Simulation summary

| Compound | Space group | Case | Theory | Result |
|---|---|---|---|---|
| rock salt HfN | Fm-3m | S$_{\mathrm{N}}$ center, 1 in every 16 substituted | GGA-PBEsol | substitution energy 2.99 eV |
| ordered TaAs$_{0.5}$P$_{0.5}$ | Imm2 | - | PET-OMAD-S (machine-learned potential) | incompressibility 191 GPa |